compound  case  theory  remark  result
He–Pb pair (neutral atoms, isolated)  pair energy minus the sum of the isolated-atom energies, lowest state found  scalar-relativistic ωB97M-V  not checked against measurements; lacks spin-orbit coupling, which matters here  two-body interaction energy at 2 Å separation 0.489 eV; two-body interaction energy at 2.2 Å separation 0.197 eV; two-body interaction energy at 2.4 Å separation 0.066 eV; two-body interaction energy at 2.6 Å separation 0.012 eV
an isolated pair of neutral Ru and Cs atoms  lowest electronic state found, relative to the separate atoms  scalar-relativistic CCSD(T)  not checked against measurements  two-body interaction energy at 2.4 Å separation -0.519 eV
Tl–Pb pair (neutral atoms, isolated)  pair energy minus the sum of the isolated-atom energies, lowest state found  scalar-relativistic CCSD(T)  not checked against measurements; lacks spin-orbit coupling, which matters here  two-body interaction energy at 2 Å separation 5.055 eV; two-body interaction energy at 2.2 Å separation 1.405 eV; two-body interaction energy at 2.4 Å separation -0.544 eV; two-body interaction energy at 2.6 Å separation -1.406 eV
Zn–Sn pair (neutral atoms, isolated)  pair energy minus the sum of the isolated-atom energies, lowest state found  scalar-relativistic ωB97M-V  not checked against measurements  two-body interaction energy at 0.3 Å separation 9244.8 eV; two-body interaction energy at 0.35 Å separation 6199.3 eV; two-body interaction energy at 0.4 Å separation 4350.2 eV; two-body interaction energy at 0.45 Å separation 3111.6 eV; two-body interaction energy at 0.5 Å separation 2213.1 eV; two-body interaction energy at 0.6 Å separation 1190.6 eV
Sc–Ag pair (neutral atoms, isolated)  pair energy minus the sum of the isolated-atom energies, lowest state found  scalar-relativistic PBE0  not checked against measurements  two-body interaction energy at 2 Å separation 0.899 eV; two-body interaction energy at 2.2 Å separation -0.436 eV; two-body interaction energy at 2.4 Å separation -1.073 eV
Ru–In pair (neutral atoms, isolated)  pair energy minus the sum of the isolated-atom energies, lowest state found  scalar-relativistic ωB97M-V  not checked against measurements  two-body interaction energy at 2.4 Å separation -1.393 eV
W–Hg pair (neutral atoms, isolated)  pair energy minus the sum of the isolated-atom energies, lowest state found  scalar-relativistic r²SCAN  not checked against measurements; lacks spin-orbit coupling, which matters here  two-body interaction energy at 2 Å separation 4.764 eV; two-body interaction energy at 2.2 Å separation 1.565 eV; two-body interaction energy at 2.4 Å separation 0.181 eV; two-body interaction energy at 2.6 Å separation -0.344 eV; two-body interaction energy at 2.8 Å separation -0.479 eV
an isolated pair of neutral Zr and Re atoms  lowest electronic state found, relative to the separate atoms  scalar-relativistic Hartree-Fock  not checked against measurements; lacks spin-orbit coupling, which matters here  two-body interaction energy at 1.1 Å separation 137.8 eV; two-body interaction energy at 1.2 Å separation 84.63 eV; two-body interaction energy at 1.3 Å separation 51.84 eV; two-body interaction energy at 1.4 Å separation 31.57 eV; two-body interaction energy at 1.5 Å separation 19.23 eV; two-body interaction energy at 1.6 Å separation 12.02 eV
Mg–Ga pair (neutral atoms, isolated)  pair energy minus the sum of the isolated-atom energies, lowest state found  scalar-relativistic ωB97M-V  not checked against measurements  two-body interaction energy at 0.5 Å separation 742.0 eV; two-body interaction energy at 0.6 Å separation 435.2 eV; two-body interaction energy at 0.7 Å separation 264.7 eV; two-body interaction energy at 0.8 Å separation 158.0 eV; two-body interaction energy at 0.9 Å separation 96.29 eV; two-body interaction energy at 1 Å separation 61.02 eV
H–S pair (neutral atoms, isolated)  pair energy minus the sum of the isolated-atom energies, lowest state found  scalar-relativistic PBE0  not checked against measurements  two-body interaction energy at 0.6 Å separation 33.60 eV; two-body interaction energy at 0.7 Å separation 17.58 eV; two-body interaction energy at 0.8 Å separation 8.066 eV; two-body interaction energy at 0.9 Å separation 2.468 eV; two-body interaction energy at 1 Å separation -0.756 eV; two-body interaction energy at 1.1 Å separation -2.526 eV
C–Nb pair (neutral atoms, isolated)  pair energy minus the sum of the isolated-atom energies, lowest state found  scalar-relativistic PBE0  not checked against measurements  two-body interaction energy at 1.5 Å separation -4.182 eV
an isolated pair of neutral Ar and Ba atoms  lowest electronic state found, relative to the separate atoms  scalar-relativistic Hartree-Fock  not checked against measurements  two-body interaction energy at 1.2 Å separation 98.21 eV; two-body interaction energy at 1.3 Å separation 70.87 eV; two-body interaction energy at 1.4 Å separation 51.68 eV; two-body interaction energy at 1.5 Å separation 37.87 eV; two-body interaction energy at 1.6 Å separation 27.74 eV; two-body interaction energy at 1.8 Å separation 15.05 eV
Ca–Kr pair (neutral atoms, isolated)  pair energy minus the sum of the isolated-atom energies, lowest state found  scalar-relativistic MP2  not checked against measurements  two-body interaction energy at 0.4 Å separation 2556.6 eV; two-body interaction energy at 0.45 Å separation 1804.4 eV; two-body interaction energy at 0.5 Å separation 1307.6 eV; two-body interaction energy at 0.6 Å separation 749.4 eV; two-body interaction energy at 0.7 Å separation 470.3 eV; two-body interaction energy at 0.8 Å separation 309.9 eV
Mn–Ta pair (neutral atoms, isolated)  pair energy minus the sum of the isolated-atom energies, lowest state found  scalar-relativistic ωB97M-V  not checked against measurements; lacks spin-orbit coupling, which matters here  two-body interaction energy at 1.6 Å separation 3.057 eV; two-body interaction energy at 1.8 Å separation 0.810 eV; two-body interaction energy at 2 Å separation 0.130 eV
He–Tc pair (neutral atoms, isolated)  pair energy minus the sum of the isolated-atom energies, lowest state found  scalar-relativistic MP2  not checked against measurements  two-body interaction energy at 2.2 Å separation 0.587 eV; two-body interaction energy at 2.4 Å separation 0.393 eV; two-body interaction energy at 2.6 Å separation 0.258 eV
an isolated pair of neutral Ru and La atoms  lowest electronic state found, relative to the separate atoms  scalar-relativistic PBE0  not checked against measurements  two-body interaction energy at 0.8 Å separation 656.9 eV; two-body interaction energy at 0.9 Å separation 410.6 eV; two-body interaction energy at 1 Å separation 252.4 eV; two-body interaction energy at 1.1 Å separation 152.9 eV; two-body interaction energy at 1.2 Å separation 91.26 eV; two-body interaction energy at 1.3 Å separation 53.17 eV
Na–Cu pair (neutral atoms, isolated)  pair energy minus the sum of the isolated-atom energies, lowest state found  scalar-relativistic PBE0  not checked against measurements  two-body interaction energy at 1 Å separation 49.28 eV; two-body interaction energy at 1.1 Å separation 30.07 eV; two-body interaction energy at 1.2 Å separation 18.61 eV; two-body interaction energy at 1.3 Å separation 11.67 eV; two-body interaction energy at 1.4 Å separation 7.337 eV; two-body interaction energy at 1.5 Å separation 4.543 eV
B–Lu pair (neutral atoms, isolated)  pair energy minus the sum of the isolated-atom energies, lowest state found  scalar-relativistic CCSD(T)  not checked against measurements  two-body interaction energy at 0.15 Å separation 10520.9 eV; two-body interaction energy at 0.2 Å separation 5795.7 eV; two-body interaction energy at 0.25 Å separation 3506.0 eV; two-body interaction energy at 0.35 Å separation 1544.9 eV; two-body interaction energy at 0.4 Å separation 1073.5 eV; two-body interaction energy at 0.45 Å separation 762.0 eV
an isolated pair of neutral Sr and Tc atoms  lowest electronic state found, relative to the separate atoms  scalar-relativistic MP2  not checked against measurements  two-body interaction energy at 1.8 Å separation 3.274 eV; two-body interaction energy at 2.4 Å separation 0.365 eV
N–Zr pair (neutral atoms, isolated)  pair energy minus the sum of the isolated-atom energies, lowest state found  scalar-relativistic Hartree-Fock  not checked against measurements  two-body interaction energy at 1 Å separation 37.89 eV; two-body interaction energy at 1.1 Å separation 20.37 eV; two-body interaction energy at 1.2 Å separation 10.17 eV; two-body interaction energy at 1.3 Å separation 4.247 eV; two-body interaction energy at 1.4 Å separation 0.900 eV; two-body interaction energy at 1.5 Å separation -0.815 eV
K–W pair (neutral atoms, isolated)  pair energy minus the sum of the isolated-atom energies, lowest state found  scalar-relativistic CCSD(T)  not checked against measurements; lacks spin-orbit coupling, which matters here  two-body interaction energy at 1.6 Å separation 12.96 eV; two-body interaction energy at 1.8 Å separation 5.939 eV; two-body interaction energy at 2 Å separation 2.667 eV
N–Ta pair (neutral atoms, isolated)  pair energy minus the sum of the isolated-atom energies, lowest state found  scalar-relativistic Hartree-Fock  not checked against measurements; lacks spin-orbit coupling, which matters here  two-body interaction energy at 1.4 Å separation 1.377 eV; two-body interaction energy at 1.5 Å separation -0.726 eV
Na–Tc pair (neutral atoms, isolated)  pair energy minus the sum of the isolated-atom energies, lowest state found  scalar-relativistic Hartree-Fock  not checked against measurements  two-body interaction energy at 0.5 Å separation 948.1 eV; two-body interaction energy at 0.6 Å separation 519.9 eV; two-body interaction energy at 0.7 Å separation 305.9 eV; two-body interaction energy at 0.8 Å separation 194.9 eV; two-body interaction energy at 0.9 Å separation 129.8 eV; two-body interaction energy at 1 Å separation 87.55 eV
C–Mn pair (neutral atoms, isolated)  pair energy minus the sum of the isolated-atom energies, lowest state found  scalar-relativistic ωB97M-V  not checked against measurements  two-body interaction energy at 1.4 Å separation -1.628 eV
Ar–Kr pair (neutral atoms, isolated)  pair energy minus the sum of the isolated-atom energies, lowest state found  scalar-relativistic Hartree-Fock  the same calculation in r2SCAN missed its lab check on noble gases' repulsion below 80 eV  two-body interaction energy at 0.5 Å separation 1251.7 eV; two-body interaction energy at 0.6 Å separation 714.5 eV; two-body interaction energy at 0.7 Å separation 449.1 eV; two-body interaction energy at 0.8 Å separation 299.6 eV; two-body interaction energy at 0.9 Å separation 205.0 eV; two-body interaction energy at 1 Å separation 140.8 eV
Mg–Al pair (neutral atoms, isolated)  pair energy minus the sum of the isolated-atom energies, lowest state found  scalar-relativistic ωB97M-V  not checked against measurements  two-body interaction energy at 0.8 Å separation 101.2 eV; two-body interaction energy at 0.9 Å separation 64.66 eV; two-body interaction energy at 1 Å separation 43.54 eV; two-body interaction energy at 1.1 Å separation 30.75 eV; two-body interaction energy at 1.2 Å separation 22.57 eV; two-body interaction energy at 1.3 Å separation 17.00 eV
O–Cl pair (neutral atoms, isolated)  pair energy minus the sum of the isolated-atom energies, lowest state found  scalar-relativistic MP2  not checked against measurements  two-body interaction energy at 0.1 Å separation 10138.2 eV; two-body interaction energy at 0.125 Å separation 7122.4 eV; two-body interaction energy at 0.15 Å separation 5266.7 eV; two-body interaction energy at 0.2 Å separation 3142.6 eV; two-body interaction energy at 0.25 Å separation 1990.7 eV; two-body interaction energy at 0.3 Å separation 1316.4 eV
Kr–Pd pair (neutral atoms, isolated)  pair energy minus the sum of the isolated-atom energies, lowest state found  scalar-relativistic Hartree-Fock  not checked against measurements  two-body interaction energy at 2.2 Å separation 1.238 eV; two-body interaction energy at 2.4 Å separation 0.616 eV
He–Os pair (neutral atoms, isolated)  pair energy minus the sum of the isolated-atom energies, lowest state found  scalar-relativistic CCSD(T)  not checked against measurements; lacks spin-orbit coupling, which matters here  two-body interaction energy at 0.6 Å separation 140.8 eV; two-body interaction energy at 0.7 Å separation 81.70 eV; two-body interaction energy at 0.8 Å separation 48.74 eV; two-body interaction energy at 0.9 Å separation 29.39 eV; two-body interaction energy at 1 Å separation 17.71 eV; two-body interaction energy at 1.1 Å separation 10.65 eV
an isolated pair of neutral Pd and Ba atoms  lowest electronic state found, relative to the separate atoms  scalar-relativistic r²SCAN  not checked against measurements  two-body interaction energy at 1.4 Å separation 39.82 eV; two-body interaction energy at 1.5 Å separation 23.98 eV; two-body interaction energy at 1.6 Å separation 13.75 eV; two-body interaction energy at 1.8 Å separation 2.885 eV; two-body interaction energy at 2 Å separation -1.454 eV; two-body interaction energy at 2.2 Å separation -3.007 eV
Ar–Ag pair (neutral atoms, isolated)  pair energy minus the sum of the isolated-atom energies, lowest state found  scalar-relativistic CCSD(T)  not checked against measurements  two-body interaction energy at 0.3 Å separation 5960.4 eV; two-body interaction energy at 0.35 Å separation 4082.7 eV; two-body interaction energy at 0.4 Å separation 2849.4 eV; two-body interaction energy at 0.45 Å separation 2056.3 eV; two-body interaction energy at 0.5 Å separation 1523.2 eV; two-body interaction energy at 0.6 Å separation 890.6 eV
Mn–Br pair (neutral atoms, isolated)  pair energy minus the sum of the isolated-atom energies, lowest state found  scalar-relativistic r²SCAN  not checked against measurements  two-body interaction energy at 0.6 Å separation 806.9 eV; two-body interaction energy at 0.7 Å separation 483.0 eV; two-body interaction energy at 0.8 Å separation 293.4 eV; two-body interaction energy at 0.9 Å separation 179.3 eV; two-body interaction energy at 1 Å separation 111.0 eV; two-body interaction energy at 1.1 Å separation 70.56 eV